We ran HSE06 on r²SCAN geometries on an In atom (bonded to 5 O; 3.92 Å from the defect) at an O vacancy (charge 0; the missing O was bonded to 2 In, 1 Ga and 1 Zn; nearest metals Zn at 1.8 Å, Ga at 1.9 Å, In at 2.6 Å, In at 2.6 Å and Ga at 3.3 Å) in InGaZnO₄ (amorphous, low density, 4.75 g/cm³) (remark: such values missed their lab check, which had only other elements; a learned potential made the glass; the sign means little, as η is near 1) and found that its ¹¹⁵In NQCC (C_Q) is -244 MHz.

We ran DFT (PBEsol) on the V adatom on Al-terminated D022 Al3V(001) (ideal cut, lowest-energy termination) (remark: not checked against measurements; its lowest form is V on Al's site plus Al adatom; uses lower magnetic states in which it wasn't relaxed; this ideal face wouldn't be stable in equilibrium) and found that its effective formation energy at 300 °C relative to the stoichiometric bulk crystal is 1.17 eV.

When one H2O molecule in bond-switching model of amorphous SiO₂ at normal density (at one cell's lowest site, centred 2.11 Å from the nearest atom of the undisturbed glass, closest contact H to O 1.83 Å, at rest) is calculated with r²SCAN+rVV10 (remark: the glass is a bond-switching model), the net AIM charge on the molecule is 0.01 e, the maximum intramolecular bond distance is 0.985 Å, the largest atomic displacement u_max (glass atoms only) is 0.39 Å and the ΔE_strain of the amorphous host is 1.52 eV.

When H₂ on an otherwise clean Co(0001) surface (coverage 1.19 per nm², reacted: split into 2 × H (on Co), 1 H-H bond opened) is calculated with RPBE (remark: the same calculation in r2SCAN+rVV10 missed its lab check; other products may be lower), the adsorption energy with surface reaction, referenced to the gas-phase molecule (exothermic negative) is -0.46 eV.

When the unimolecular decomposition of BHF(g) to BH(g) and F(g) is calculated with CCSD(T)//ωB97X-D3(BJ) (remark: not checked against measurements), the D_0 is 6.20 eV.

We ran DFT (PBEsol) on a step running parallel to [010] on Al-terminated (100) terraces of ruthenium aluminide (RuAl) in Pm3̄m (unreconstructed, one layer high, from the vicinal (201) surface with terraces 6.0 Å wide, second lowest-energy edge termination in PBEsol at midway chemical potentials, whose least coordinated atom is Al with 8 neighbours, with 0.5 fewer Al atoms per period than the crystal and its terraces would have, for the Al atom with 8 neighbours within 3.09 Å) and found that its displacement Δz from the ideal bulk site along the outward normal of the vicinal surface is -0.16 Å and its mean bond-length relaxation (d − d_bulk)/d_bulk is -2.4 %.

We ran ωB97M-V//ωB97X-D3(BJ) on the gas-phase dissociative ionization e⁻ + SnClBr3 → SnBr3 + Cl⁺ + 2 e⁻ (remark: not checked against measurements) and found that its thermochemical threshold at 0 K is 16.47 eV.

When the gas-phase reaction Ir(allyl)(CO)2 → Ir(allyl)(CO) + CO is calculated with a collision-limit estimate on r²SCAN-D4//PBE0-D3(BJ) (remark: not checked against measurements), the upper-limit estimate of log10(k_∞ / s⁻¹) at T = 200 °C is -11.4, the upper-limit estimate of log10(k_∞ / s⁻¹) at T = 300 °C is -6.3 and the upper-limit estimate of log10(k_∞ / s⁻¹) at T = 400 °C is -2.6.

We ran rev-vdW-DF2 on the surface reaction MoOI₄(a) → MoOI₃(a) + I(a) on the Si termination of hexagonal MoSi₂(101̄1) (remark: this method missed its lab check; the saddle has no imaginary mode on a rigid slab; the saddle is mainly another motion than the bond's breaking; further bonds break past the saddle) and found that its transition-state energy relative to the adsorbed reactant is 0.18 eV and its E_a,app (from the gas-phase reactant) is -3.81 eV.

We ran ωB97M-V//ωB97X-D3(BJ) on the gas-phase reaction MoO₂Cl(OH)⁻ → MoO₂Cl + OH⁻ (remark: not checked against measurements) and found that its dissociation energy D_0 is 5.03 eV.

When one impact of a neutral 8 eV He atom on bare W(100) (incident along the normal, on a line that passes 1.27 Å from W at the top and 1.01 Å from W 1.5 Å below the top, slab at 0 K, depths below the host's highest atom, negative above it) is calculated with r²SCAN molecular dynamics (remark: one trajectory, not a mean), the E_kin of the slab at 97.7 fs is 0.14 eV.

When ZrO₂ (Pca2₁) doped with Ce at 6.25% of the cation sublattice ((001) film at -2% biaxial strain, one quasi-random Zr30Ce2O64 cell, uniform polarization reversal with oxygen crossing the cation planes, through Pbcm) is calculated with DFT-LDA (remark: not checked against measurements), the end-point energy difference of the switching path (final minus initial) at fixed dopant arrangement is -0.2 meV per formula unit and the switched charge density along c divided by two (P_s) is 68.7 μC/cm².

We ran DFT (PBEsol) on the P21/c monoclinic phase of HfO₂ with Lu dopants at 6.25% of cation sites and charge-neutralizing O vacancies at 1.56% of sites (stress-free, one quasi-random Hf30Lu2O63 cell) and found that its mean strain-clamped static permittivity, electronic plus ionic is 17.9, its smallest eigenvalue of the static ε_r tensor at zero strain change is 14.9, its intermediate principal static κ at fixed strain is 18.6 and its largest principal static relative permittivity ε^S is 20.2.

When the dissociation of adsorbed BBB into adsorbed B2 and B on Ir(211) is calculated with optB88-vdW//rev-vdW-DF2 (remark: the same calculation in rev-vdW-DF2 missed its lab check; the saddle has no imaginary mode on a rigid slab; the surface itself rearranges; the barrier may be too low, as DFT didn't follow the whole path), the transition-state energy relative to the adsorbed reactant is 0.09 eV.

When N on the O site (NO) in HZO (HfZrO₄) in Pc (polar orthorhombic phase, Hf and Zr in alternate (001) planes, charge -1, on the O site with 2 Hf at 2.12 to 2.24 Å and 2 Zr at 2.15 to 2.26 Å, atom: Hf with 6 O at 2.05 to 2.25 Å and 1 N at 2.09 Å, 2.1 Å from the defect) is calculated with r2SCAN meta-GGA, the ground-state Bader charge of Hf is 2.61 e and the Δq_Bader(Hf) relative to the pristine bulk is -0.05 e.

When the elementary step CH₂C* + * → CHC* + H* on θ-CuAl₂(001) with Al termination is calculated with RPBE//rev-vdW-DF2, the transition-state energy relative to the adsorbed reactant is 1.49 eV.

When the reaction Ge2H6(g) → GeH3* + GeH3* (dissociative adsorption; GeH3 goes to the Ge atom and GeH3 to the Si atom) at two neighbouring rebonded atoms at a step's foot (bare Si and bare Ge) on otherwise H-covered Si(001)-2×1 with rebonded SB steps (4.73 nm² cell) is calculated with transition-state theory on r²SCAN+rVV10 (remark: this method missed its lab check on barriers), the common logarithm of the barrier-crossing frequency per free site, in s⁻¹, from the gas at 1 Torr and 400 °C is 1.7, the common logarithm of the barrier-crossing frequency per free site, in s⁻¹, from the gas at 1 Torr and 600 °C is 1.7, the common logarithm of the barrier-crossing frequency per free site, in s⁻¹, from the gas at 1 Torr and 800 °C is 1.8, the common logarithm of the barrier-crossing frequency per free site, in s⁻¹, from the gas at 1 Torr and 1000 °C is 1.8, the log10 k_ads→TS (k in s⁻¹) at 400 °C is 8.4 and the log10 k_ads→TS (k in s⁻¹) at 600 °C is 9.3.

We ran HSE06-D3(BJ)//r²SCAN+rVV10 on the reaction Zn(C2H5)* + Cl* + C2H6(g) → Zn(C2H5)2* + HCl(g) at a top Zn atom (originally bonded to 4 Cl) on δ-phase ZnCl₂(100) (1.82 nm² cell) (remark: not checked against measurements; a state may be metastable) and found that its ΔE of ligand uptake is 2.20 eV.

We ran PBE0-D3(BJ)/SMD//B3LYP-D4 on the reaction SiH₂(OH)-SiH(SiH₃)₂ + HF₂⁻ (Si-Si cleavage, aqueous, Si cluster model) (3 further explicit waters, etchant at 1 mol/L, associative path) (remark: this method missed its lab check) and found that its Gibbs energy ΔG of the post-reactive complex relative to the reactants at infinite separation (25 °C) is -71.6 kJ/mol.

We ran PBE0-D3(BJ)//ωB97X-D3(BJ) on the gas-phase DI channel e⁻ + HCN → 2e⁻ + CH⁺ + N (parent molecule: hydrogen cyanide) and found that its thermochemical threshold at 0 K is 20.60 eV.

We ran LAK on r²SCAN geometries on an In atom (bonded to 5 O; 3.71 Å from the defect) at interstitial H (charge -1; as H on metal; nearest metals In at 1.8 Å, In at 2.1 Å, Ga at 2.9 Å, In at 3.6 Å and In at 3.7 Å) in amorphous 10:1:1 indium-gallium-zinc oxide (remark: such values missed their lab check, which had only other elements; a learned potential made the glass; usually not the lowest form at this charge) and found that its ¹¹⁵In NQCC (C_Q) is -281 MHz.

We ran scalar-relativistic ωB97M-V on the helium–lithium neutral-atom pair in isolation (lowest electronic state found, relative to the separate atoms) (remark: not checked against measurements) and found that its E_int at R = 2 Å is 0.282 eV, its E_int at R = 2.2 Å is 0.224 eV, its E_int at R = 2.4 Å is 0.173 eV, its E_int at R = 2.6 Å is 0.132 eV, its E_int at R = 2.8 Å is 0.099 eV and its E_int at R = 3 Å is 0.073 eV.

When the reaction O-H* + MoO2Cl2 → O-MoO2Cl* + HCl at a full inhibitor layer of (dimethylamino)trimethylsilane (bound by SiMe3(NMe2) + H* → SiC3H9* + C2H7N; 2.0 per nm²), less one molecule per cell, on beta-Si₃N₄ (0001) with 6.0 OH and 6.0 NH groups per nm² (1.50 nm² cell) is calculated with rev-vdW-DF2//r²SCAN+rVV10 (remark: not checked against measurements; the slab has a lower form), the energy of the transition state with respect to the separated reactants is 0.15 eV, the activation energy E_a referenced to the adsorbed state is 0.68 eV, the reaction energy from the separated reactants to the adsorbed products is -0.16 eV and the overall reaction energy, separated reactants to separated products is 0.01 eV.

We ran RPBE on [11̄00](112̄3) STGB of hcp Zr (remark: not checked against measurements; a lower structure may exist; may depend on the cell's size; the boundary is a wide layer) and found that its work of separation per unit area is 2.64 J/m².

We ran harmonic transition-state theory on r²SCAN+rVV10//rev-vdW-DF2 on the reaction CH3CHCHC(CH3)O* → CH3CCHC(CH3)O* + H* on Al/Sc-terminated Al3Sc(111) (remark: the same calculation in rev-vdW-DF2 missed its lab check on barriers) and found that its base-10 logarithm of the forward reaction rate constant in s⁻¹ at 200 °C is 4.9, its base-10 logarithm of the forward reaction rate constant in s⁻¹ at 300 °C is 6.4, its base-10 logarithm of the forward reaction rate constant in s⁻¹ at 400 °C is 7.5, its log10(k_rev/s⁻¹) at 300 °C, per site at unit coverages is 3.4 and its log10 of the probability of reaction per surface impingement from the gas at 300 °C is 0.0.

When an interstitial O2 molecule in amorphous In-Ga oxide (In:Ga = 1:1) (at a site beside a void where it rests at charge 0 as a triplet O2 molecule, with O bonded to no metal, and O bonded to no metal) is calculated with DD-PBE0 (remark: a learned potential made the glass; not checked against measurements, and a related check on crystals missed; one site in one model), the effective correlation energy U is 0.05 eV.

We ran r2SCAN meta-GGA on the intrinsic I_2 fault on the (0001) plane in gallium phosphide (GaP) in P6₃mc and found that its expansion normal to the fault plane is -0.034 Å and its fault-induced potential step ΔV (electron potential energy), crossing towards the cation face is 0.007 eV.

When an In atom (with a share of the trapped electrons; neighbours O at 2.14, 2.17, 2.19 and 2.22 Å; nearest metal In at 2.71 Å; 3.7 Å from the defect) at an O vacancy holding one H (charge -1; as H on metal; the missing O was bonded to 2 In and 2 Ga; nearest metals Ga at 2.0 Å, In at 2.2 Å, In at 2.4 Å, Ga at 2.5 Å and Ga at 3.3 Å) in a-In-Ga-O (cation ratio In:Ga = 3:1) is calculated with HSE06 ΔSCF on r²SCAN geometries (remark: not checked against measurements; a learned potential made the glass; it may ionize in a larger cell; metals trap two of the electrons, and in HSE06 such forms are almost never as stable as charge +1; includes a lasting rearrangement of the glass; without the cell's charged background, about 0.2 eV higher per unit of positive charge), the In 3d chemical shift in binding energy, referenced to the average of all In sites in the defect-free film is -0.62 eV.

We ran r²SCAN+rVV10 on the reaction Si-N + HF → Si-F + H-N of one molecule with one Si-N bond in a-SiN:H ([H] = 20 at.%, cell composition Si₄₄N₆₂H₂₆) (at one 1.8 Å bond picked as typical, with the attacked Si bonded to 4 N, and the leaving N to 3 Si at angles of 113° and 140° to the bond) (remark: barely checked against measurements; the glass is a bond-switching model; probably about 0.2 eV too low, to judge by coupled cluster on molecules; the attacked bond doesn't fully break; a higher saddle may lie on the way) and found that its energy of the transition state with respect to the separated reactants (free molecule and glass) is 0.95 eV and its barrier to reaction from the molecule's energetically most favourable state beside the bond is 1.22 eV.

When an In atom (bonded to 6 O; 2.59 Å from the defect) at interstitial H (charge +1; as a hydroxyl; nearest metals In at 2.6 Å, In at 2.6 Å, Zn at 2.7 Å, Zn at 2.8 Å and Zn at 3.0 Å) in amorphous In-Zn oxide (In:Zn = 2:1) is calculated with r2SCAN meta-GGA (remark: not checked against measurements; a learned potential made the glass; includes a lasting rearrangement of the glass; without the cell's charged background, about 0.2 eV higher per unit of positive charge; with the core hole its sign may differ), the initial-state In 1s core-level binding energy shift relative to the In average in the defect-free film is -0.41 eV and the initial-state In 1s core-level binding energy shift relative to the same atom in the defect-free structure is -0.09 eV.

When SiGe (F-43m) with Sb on 3.7% of the Si sites (8.7×10²⁰ cm⁻³) (ordered alloy, periodic array of neutral dopants, at the undoped r2SCAN lattice, no spin-orbit coupling) is calculated with TASK on r²SCAN geometries (remark: not checked against measurements), the theoretical E_g (undoped host) is 1.105 eV.

When the reaction SiH3(NiPr2) → SiH3* + NiPr2* (dissociative adsorption) on (2×2)-O/Ru(0001) with 1/4 ML of O at hcp sites (1.01 nm² cell) is calculated with rev-vdW-DF2//r²SCAN+rVV10 (remark: not checked against measurements), the reactant adsorption energy (negative if bound) is -1.36 eV.